Calculated properties

Q: What does HSE06 hybrid DFT give for the point defect W_Al in ordered Ga₀.₅Al₀.₅Sb (space group P4̄m2, No. 115) (ordered phase of the alloy)?
A: The minimum W–Sb interatomic distance in charge state -1 is 2.61 Å and the off-center distance of the W dopant, charge state -1 is 0.02 Å.

Q: What does r2SCAN+rVV10 give for the point defect Wᵢ in Bi₃SbTe₆ (space group R3̄m, No. 166) (ordered phase of the alloy) (remark: this charge state isn't settled)?
A: The minimum W–Sb interatomic distance in charge state +1 is 2.70 Å and the minimum W–Sb interatomic distance in charge state 0 is 2.68 Å.